Formula  Symmetry  Case  Method  Remark  Result
hexagonal perovskite NiBaO3  -  ε_biax = +1.5% in the (10-10) plane, all other strains zero  r²SCAN  -  calculated smallest direct gap 1.749 eV
orthorhombic Co<sub>4</sub>CuAgAl<sub>2</sub>  Cmmm  +1.5% biaxial strain in the (001) plane  mBEEF  -  density of states within about 0.2 eV of the Fermi level 0.367 states/eV per atom; spin polarisation near the Fermi level -2.19 %; largest spin moment on one atom 1.576 μB
rhombohedral CaSc<sub>2</sub>HfO<sub>6</sub>  R-3  -  PBEsol  doubtful  hole mass (harmonic mean over directions) 1.133 m_e
trigonal ordered CaAuAs<sub>0.5</sub>P<sub>0.5</sub>  P3m1  +5.4% shear strain between [0001] and [11-20]  r²SCAN  -  calculated band gap 0.00 eV
trigonal InGa<sub>5</sub>Sb<sub>6</sub>  P31m  -  r²SCAN  -  volume 29.8 Å³ per atom
monoclinic Ba<sub>3</sub>Sr<sub>3</sub>S<sub>2</sub>Se<sub>4</sub>  Cm  -  Hartree-Fock  doubtful: it includes the strain energy of another functional's geometry  energy of mixing from Ba3SSe2 and Sr3SSe2 in the P-3m1 structure 23.73 meV/atom
hexagonal YAuSi  P-62m  -  OFR2  -  formation energy -0.84 eV per atom
MgZrPbO5  P-1  -  PBEsol  -  calculated band gap 1.59 eV
Sc3AsS2  Immm  -  SevenNet-0 (machine-learned potential)  -  shear modulus (Hill average) 32.31 GPa; Young's modulus (Hill average) 85.56 GPa; Poisson's ratio (Hill average) 0.324; longitudinal speed of sound in a polycrystal 5.558 km/s; transverse speed of sound in a polycrystal 2.835 km/s; elastic Debye temperature 355.3 K
rhombohedral ordered Hg<sub>0.25</sub>Zn<sub>0.75</sub>S<sub>0.5</sub>Te<sub>0.5</sub>  R3m  -  r2SCAN+rVV10  -  formation energy -0.56 eV per atom
trigonal In<sub>3</sub>GaAl<sub>2</sub>N<sub>6</sub>  P3m1  +1.2% biaxial strain in the (0001) plane  r2SCAN+D3(BJ)-ATM  -  volume 13.2 Å³ per atom
cubic YbNi<sub>4</sub>Cd  F-43m  -3% biaxial strain in the (111) plane  PBEsol  -  energy relative to the unstrained cell 23.40 meV/atom; mean in-plane stress, positive in tension -9.689 GPa
tetragonal RuAuZn<sub>2</sub>  P4/mmm  -  PBEsol  -  elastic constant C13 156.7 GPa; elastic constant C33 212.5 GPa; elastic constant C44 105.5 GPa; Drude plasma energy (mean over directions) 5.035 eV; Drude plasma energy (in the basal plane) 5.495 eV; Drude plasma energy (along c) 3.959 eV
tetragonal ZnSnBi<sub>2</sub>  I-42d  -1.5% uniaxial strain along [001]  LDA  -  volume 32.6 Å³ per atom
trigonal Sr<sub>2</sub>SCl<sub>2</sub>  P-3m1  on the lattice of Ca2SCl2  HSE06+BSE  -  binding energy of the lowest direct exciton 0.857 eV; energy of the lowest bright exciton 4.041 eV; refractive index at 589 nm with excitons 2.038
Mg3MnSe2Te2  R3m  -  PBEsol  not the ground state; without LO-TO splitting  highest zone-center phonon 309 cm⁻¹